PBE+D4 gives a neutral Al vacancy (site 4 of 4) in Ga2Al4PAs5 (Cm) (36-atom cell, from the pure elements) (remark: doubtful: it includes the strain energy of another functional's geometry) a ΔE_f of 3.90 eV.
r2SCAN+D3(BJ) predicts that a neutral Se vacancy in TiSnS3Se (P3m1) (24-atom cell, from the pure elements) has a ΔE_f of 1.51 eV.